rhombohedral strontium nitride iodide [R-3m], (11-20) slab, 5.9 Å film | PBEsol+D3(BJ) | surface energy 1.02 J/m²
α-cristobalite SiO2 [P41212], (001) surface, 7.1 Å film | DFT-PBE | electron affinity 4.51 eV [experimental value: SiO2 (amorphous): electron affinity = 0.9 eV (300 K, approximate)]
beta-silicon nitride [P63/m], (0001) slab, 7.3 Å film | DFT-PBEsol | surface energy 2.92 J/m² [experimental value: Si3N4 (phase not stated): mean surface energy = 1.8 J/m² (clean powder surface)]
CdS [I-4m2], neutral S interstitial, under -0.5% of biaxial strain in the (001) plane, 32-atom cell | DFT-PBE | theoretical widest gap near the Fermi level 0.662 eV | theoretical gap between filled and empty levels 0.662 eV [experimental value: undoped CdS (phase not stated): band gap = 2.47 eV (hexagonal, 6mm symmetry)]